{"formula": "Sb2SeTe2", "sg": "R3m", "case": "freestanding sheet, number of layers: 2", "xc": "HSE06", "remark": "doubtful", "E_vac − E_CBM [eV]": 4.90}